DFT results

Compound  Space group  System  Functional  Remark  Result
CaHfV$_2$O$_8$  I$\bar{4}$m2, #119  neutral Va$_{O}$ (site 1 of 2), 36-atom cell  DFT (PBEsol)  doubtful: the cell isn't fully relaxed  calculated widest band gap in the vicinity of the Fermi level 2.432 eV; calculated HOMO-LUMO gap 0.000 eV
Ti3Mo2Zn  P4/mmm  (101) surface, 9.0 Å film  DFT (PBEsol)  -  specific surface energy 2.47 J/m²